{"formula": "interstitial H in amorphous In-Ga-Zn oxide (In:Ga:Zn = 3:1:2)", "case": "168-atom sample no. 6, Fermi level at the conduction band minimum, against ½H2", "xc": "HISS", "remark": "a learned potential made the glass; not checked against measurements", "formation energy at the most stable site (charge +1) [eV]": -0.86}